rev-vdW-DF2 gives the band of the twist of SiH2 bonded to Cl and Ge (one mode per cell) at the reacting site after the step SiH2Cl2(g) → SiH2Cl* + Cl* (at two bonded surface atoms (bare Ge and bare Ge)) on otherwise H-covered Si(110) (1.3 nm² cell) (remark: not checked against measurements; the product may have lower forms) a per-cell infrared absorption intensity for light polarized normal to the surface of 0.2 km/mol. r²SCAN+rVV10 predicts that the band of the rock of CH3 bonded to N (mixed with the antisymmetric deformation of CH3 bonded to N; the highest in wavenumber of 4 such; one mode per cell) at the reacting site after the step O-H* + O-Hf(C5H5)(NMe2)2* → (O)2Hf(C5H5)(NMe2)* + HNMe2 (earlier: HfCp(NMe2)3 binds at O-H and loses NMe2 as HNMe2) on amorphous SiO2 with 4.1 OH per nm² (1.5 nm² cell) (remark: not checked against measurements; one small patch, and a learned potential made the glass; the product may have lower forms) has a per-cell infrared absorption intensity for light polarized normal to the surface of 1.3 km/mol. PBEsol gives the band of the Si-N stretch of NH2 bonded to Si (mixed with the motion of the slab's own bonds; 4 modes per cell) at the reacting site before the step N-H* + MoF6 → N-MoF5* + HF on β-Si₃N₄(0001) with surface densities of 6.0 nm⁻² for NH₂ and 6.0 nm⁻² for NH (simulation cell of 1.5 nm²) (remark: not checked against measurements) a per-cell infrared absorption intensity for light polarized normal to the surface of 6.4 km/mol. rev-vdW-DF2 predicts that the band of the O-H stretch of OH bonded to two Hf (one mode per cell) at the reacting site after the step OH* + EtSH → SEt* + H2O on hydroxylated (1̄11) surface of monoclinic HfO₂ with 2.3 terminal OH/nm² and 2.3 bridging OH/nm² (simulation cell of 1.3 nm²) (remark: not checked against measurements; the product may have lower forms) has a per-cell infrared absorption intensity for light polarized normal to the surface of 10 km/mol. r²SCAN+rVV10 gives the band of the bend of OH bonded to two Al (the 2nd highest in wavenumber of 3 such; 2 modes per cell) at the reacting site before the step O-H* + SiMe3(NMe2) → O-SiMe3* + HNMe2 on hydroxyl-covered (0001) face of alpha-Al₂O₃ with 15.3 bridged OH groups/nm² (simulation cell of 1.4 nm²) (remark: not checked against measurements; less sure, as it couples to atoms that were held) a per-cell infrared absorption intensity for light polarized normal to the surface of 4.8 km/mol.